First-principles data

crystal & space group & system & method & density of broken bonds [per nm²] & longitudinal elastic stiffness along the plane's normal [GPa] \\
\hline
HfN & Fm-3m & cleavage on the (110) plane, cut between atomic planes 1.60 Å apart, with Hf and N outermost on both sides & r²SCAN & 27.7 & 512 \\
TiSi2 & Fddd & cleavage on the (011) plane, C54 structure, axes b < a < c, cut between atomic planes 2.08 Å apart, with Ti and Si outermost on both sides & r²SCAN & 44.8 & 337 \\